Simulation summary

We ran DFT (r2SCAN) on Ta_Sc in Ga1 Ni1 Pd1 Sc1 (F-43m) (1 out of 8) and found that its substitution energy is 1.3 eV.

We ran HISS+SOC on the (010) surface plane of Bi2 Ca1 O4 (Fdd2) (14.9 Å thin film) and found that its computed smallest direct gap is 2.753 eV.

When In_V in C1 V2 (P-3m1) (1 out of 18) is calculated with DFT (PBEsol), the substitution energy is 3.3 eV.

We ran r2SCAN+D3(BJ)-ATM on Cu1 In1 S5 Zn3 (P1) and found that its computed widest gap near the Fermi level is 1.360 eV and its computed gap between filled and empty levels is 1.360 eV.

We ran hybrid DFT (HSE06) on neutral V_Te (site 2 of 2) in Bi3 Si1 Te4 Y8 (R-3m) (pure-element reservoirs, 32-atom supercell) (remark: doubtful: it includes the strain energy of another functional's geometry) and found that its defect formation energy is 4.1 eV.

We ran r2SCAN+SOC on neutral Nᵢ in Ba1 Ca4 Sr4 (I4/mmm) (simulation box of 27 atoms) and found that its density of states within about 0.4 eV of the Fermi level is 1.102 states/eV per atom.

When the (100) surface plane of Cs4 H1 I1 Te1 (I4mm) (5.6 Å thin film) is calculated with DFT (PBEsol), the electron affinity is 0.9 eV.

When Co1 Hf1 Si1 (P4/nmm) is calculated with r2SCAN+rVV10, the density of states within about 0.4 eV of the Fermi level is 0.564 states/eV per atom.

When the (100) surface of Si4CGe3 (I-42m) (13.1 Å film) is calculated with HSE12s+SOC (remark: doubtful: it includes the strain energy of another functional's geometry), the surface energy is 1.6 J/m².

We ran MS0 on Cs1 Rb2 S2 Se2 Ta1 (Fmm2) and found that its volume is 37 Å³ per atom.

When the (010) surface plane of Al1 Ga2 Li3 O6 (Cm) (13.8 Å thin film) is calculated with hybrid DFT (HSE06), the mean distance to the nearest neighbour is 1.783 Å, the distance between the film's outermost nuclei is 12.88 Å and the shortest distance between two atoms is 1.679 Å.

When In2 Pt1 Sc1 (C2/m) is calculated with DFT (PBEsol), the density of states within about 0.4 eV of the Fermi level is 0.548 states/eV per atom.

When I3 In1 Sn1 (C2/m) is calculated with DFT-LDA, the computed band gap is 1.5 eV.

We ran DFT (PBEsol) on the (11-20) surface of BeZn2Te3 (P3m1) (6.3 Å film) and found that its ionization potential is 5.3 eV.

When Ta5Mo3 (C2/m) is calculated with DFT (PBEsol) (remark: without LO-TO splitting), the top optical phonon is 237 cm⁻¹.

When neutral V_Fe (site 1 of 2) in Ba2 Fe3 La1 O9 (P-3m1) (simulation box of 45 atoms) is calculated with hybrid DFT (HSE06), the density of states within about 0.4 eV of the Fermi level is 0.056 states/eV per atom, the spin polarisation near the Fermi level is 99.75 %, the net spin moment of the cell is 31 μB and the largest spin moment on one atom is 3.770 μB.

When Co substituting for Al (15-fold site) in Fe3Al2Si3 (P-1) (1 in 8) is calculated with LMBJ (remark: doubtful: the moment doesn't fit the electron count, so bands are partly filled on this k-mesh), the net spin moment of the cell is 3.703 μB and the largest spin moment on one atom is 1.977 μB.

When Cd3 Mg3 S1 Se1 Te4 (Cm) is calculated with HSE12s, the computed band gap is 2.0 eV.

When the (101) surface plane of Ag1 Ti2 Zr3 (P4/mmm) (11.9 Å thin film) is calculated with DFT (PBEsol), the work function is 3.6 eV.

When the (010) surface plane of Cu2 Ni1 Sn4 (C2/m) (8.2 Å thin film) is calculated with hybrid DFT (HSE06) (remark: doubtful), the density of states within about 0.2 eV of the Fermi level is 0.397 states/eV per atom.

When Al4 Co5 Ru1 Ti1 W1 (Pmmm) is calculated with DFT (PBEsol), the net moment is 0.2 μB per atom.

We ran hybrid DFT (HSE06) on Ag7 Ba2 Mg1 (P-4m2) and found that its density of states within about 0.4 eV of the Fermi level is 0.354 states/eV per atom.

We ran SCAN+rVV10 on the (100) surface plane of Ag1 Rh2 Zr2 (P4/mbm) (7.5 Å thin film) (remark: doubtful: it includes the strain energy of another functional's geometry) and found that its surface energy is 2.2 J/m².

When La3PdCu3 (Imm2) is calculated with DFT (r2SCAN), the lattice constant a is 3.948 Å, the lattice constant b is 4.375 Å and the lattice constant c is 19.35 Å.